First-principles data

[HISS] c-boron nitride, iron-on-boron substitution (FeB), μ_tot(q = +1) = 0 μB, μ_tot(q = 0) = 1 μB, q = 0 in a metastable atomic configuration (remark: a lower electronic state was found; such values missed their lab check): vertical emission energy if radiative (electron capture at charge +1) = 3.90 eV, vertical photoionization energy (electron release from charge 0) = 5.19 eV, vertical emission energy if radiative (hole capture at charge 0) = 1.46 eV, vertical photoionization energy (hole release from charge +1) = 2.76 eV
[optB88-vdW//rev-vdW-DF2] reaction MoHCp(CO)3* → MoHCp(CO)2* + CO* on Mo(110) precovered with 9.1 CO per nm², periodic surface cell of 1.75 square nanometres (remark: the same calculation in rev-vdW-DF2 missed its lab check on clean surfaces' barriers; the saddle has no imaginary mode on a rigid slab; any barrier to entering the layer is left out): energy of the transition state relative to the gas-phase reactant = -3.85 eV
[r²SCAN+rVV10] amorphous phase of CaMgSi2O6, one H2 molecule, guest in the most stable position of one cell, its centre 2.56 Å from the nearest atom of the empty glass, nearest guest–host pair H–O at 2.37 Å (remark: not checked against measurements; a learned potential made the glass): solution energy (from the free gas, negative if bound) = -0.05 eV, zero-point correction to the solution energy = 0.13 eV
[PBEsol on r²SCAN geometries] rhenium in P6_3/mmc, #194, vacancy-assisted bismuth migration, on the Re sublattice, in a pair with one Re vacancy (remark: the same calculation in r2SCAN missed its lab check on differences between solutes): activation energy of diffusion with equilibrium vacancies = 4.75 eV, activation energy of diffusion at a fixed vacancy concentration = 1.26 eV
[LAK ΔSCF on r²SCAN geometries] amorphous In-Ga oxide (In:Ga = 3:1), Ga atom (with a share of the trapped electrons; neighbours O at 1.88, 1.88 and 2.00 Å; nearest metal In at 2.67 Å; 1.7 Å from the defect) at an O vacancy holding one H (charge -1; as H on metal; the missing O was bonded to 3 In and 1 Ga; nearest metals Ga at 1.7 Å, In at 1.9 Å, In at 2.4 Å, In at 2.5 Å and In at 3.6 Å) (remark: not checked against measurements; a learned potential made the glass; it may ionize in a larger cell; metals trap two of the electrons, and in HSE06 such forms are almost never as stable as charge +1; without the cell's charged background, about 0.2 eV higher per unit of positive charge): core-level Ga 2p binding-energy shift (relative to its element's mean in the defect-free film) = -0.36 eV
[LAK on r²SCAN geometries] amorphous ternary oxide containing indium and gallium in a mole ratio of 1 to 2, O atom (bonded to 1 In and 2 Ga; 3.51 Å from the defect) at interstitial H (charge -1; as a hydroxyl; nearest metals Ga at 2.4 Å, Ga at 2.5 Å, Ga at 2.8 Å, In at 2.9 Å and In at 3.2 Å) (remark: such values missed their lab check; a learned potential made the glass; metals trap two of the electrons, and in HSE06 such forms are almost never as stable as charge +1; includes a lasting rearrangement of the glass): quadrupole coupling C_Q of ¹⁷O = 4.10 MHz
[harmonic transition-state theory on optB88-vdW//rev-vdW-DF2] the reaction Co(CH2CHCH2)(CO)3* → Co(CH2CHCH)(CO)3* + H* on Si-terminated CoSi2(111) precovered with 6.1 I per nm², 1.49 nm² cell (remark: the same calculation in rev-vdW-DF2 missed its lab check on clean surfaces' barriers; the barrier may be far too high, as the path may not begin at the reactant's lowest pose; the layer rearranges into a higher form than its reference, and a lower one may exist; the search may have missed a lower arrangement of the layer; may be too fast, as any rise to the separated fragments isn't counted): log10 of the forward rate constant in s⁻¹ (200 °C) = -5.3, log10 of the forward rate constant in s⁻¹ (300 °C) = -2.2, log10 of the forward rate constant in s⁻¹ (400 °C) = 0.0, log10 of the reaction probability per collision from the gas (300 °C, if the layer doesn't block it) = -14.6
[RPBE] a single Al adatom at a B step (with a triangular microfacet) of Au(111) (remark: the adatom is metastable, as it's lower once it enters or rearranges the surface): energy at the step's foot relative to the terrace = -0.527 eV
[PBEsol on r²SCAN geometries] interstitial Mo in amorphous Ge2As3Se5, charge state 0, averaged over the lowest-energy site in each cell (remark: not checked against measurements; a learned potential made the glass; the guest binds to a flaw of the glass in some cells; this method may prefer other sites): solution energy (against bulk Mo) = 0.17 eV, solution energy (against a free Mo atom) = -6.95 eV
[HSE06 at r²SCAN's lattice] gallium(III) phosphide, defect pair of an interstitial hydrogen atom and a vacancy on the phosphorus sublattice (H_i–V_P), q = +2, C3v: bond length H-Ga (at the defect, 64-site cell, one k-point) = 1.633 Å
[rev-vdW-DF2] fluorine ingress at the Ni/Si-terminated (111) face of NiSi, b<a<c axes, the most weakly bound of 4 adsorbed F atoms per cell (5.2 atoms/nm²), the others staying on the surface, from the minimum-energy site at the surface to the minimum-energy site in the 0–2.15 Å depth range (remark: not checked against measurements; a whole plane shifted sideways, so it may depend on the slab's size; the saddle leads to a state with another adatom moved): overall barrier (without zero-point energy) = 4.14 eV, zero-point correction to the barrier = -0.01 eV
[RPBE//r²SCAN+rVV10] bare AlN(10-10) surface, reaction N2H4(g) → NH2* + NH2* (dissociative adsorption; NH2 goes to the Al atom and NH2 to the N atom) at two bonded surface atoms (bare Al and bare N), 1.23 nm² simulation cell (remark: r2SCAN+rVV10 missed its lab check on barriers; a lower path may exist; a spin crossing wasn't calculated; one fragment hasn't reached its own site): activation barrier (from the adsorbed state) = 1.13 eV, transition-state energy (relative to the separated reactants) = -0.66 eV
[LAK on r²SCAN geometries] amorphous In-Zn oxide (In:Zn = 1:2), Zn atom (neighbours O at 1.92, 2.01, 2.14 and 2.25 Å; H at 1.69 Å; nearest metal Zn at 2.80 Å; 1.69 Å from the defect) at an O vacancy holding one H (charge +1; as H on metal; the missing O was bonded to 1 In and 3 Zn; nearest metals Zn at 1.7 Å, Zn at 2.0 Å, Zn at 2.3 Å, In at 2.8 Å and In at 3.1 Å) (remark: such values missed their lab check; a learned potential made the glass; includes a lasting rearrangement of the glass): quadrupole coupling C_Q of ⁶⁷Zn = -23.1 MHz, field-gradient asymmetry η = 0.62
[PBEsol on HSE06 geometries] hexagonal lanthana, defect pair of an interstitial hydrogen atom and a silicon-on-lanthanum substitution (H_i–Si_La), charge +1, spin 1/2, about C1 symmetry, nucleus: La with 7 O at 2.34 to 2.75 Å, 6.74 Å from the atom with the most spin (remark: hardly checked against measurements for such a metal; this charge is never the stable one; probably depends on the cell's size; the orbital term is left out, and may be large; the isotropic part lacks core polarization): isotropic ¹³⁹La hyperfine coupling a = 25.9 MHz, axial ¹³⁹La hyperfine coupling b (A∥ = a + 2b) = -0.36 MHz
[DFT-HSE06] Al7BN8 in Cm, #8, rhenium-on-aluminum substitution (ReAl), ordered compound, not a random alloy, Wyckoff site 4b, 4 × N at d_avg = 1.90 Å: zero phonon line (electron capture at charge +2) = 2.64 eV, relaxation energy (electron capture at charge +2) = 1.09 eV, mean phonon energy (electron capture at charge +2) = 64 meV, lower bound on the Huang Rhys factor (electron capture at charge +2) = 17.0, classical barrier to nonradiative capture (electron capture at charge +2) = 0.55 eV, emission peak if radiative (electron capture at charge +2) = 1.55 eV
[r²SCAN ΔSCF] β-Ga2O3 in C2/m, Al on Ga's site next to Be on Ga's site, charge -1, on the Ga site with 6 O at 1.94 to 2.07 Å and the Ga site with 4 O at 1.84 to 1.87 Å, atom: Be with 4 O at 1.64 to 1.84 Å, part of the defect (remark: such values missed their lab check, which had only other elements): core-level Be 1s binding-energy shift (relative to Be on Ga's site at charge -1) = 0.03 eV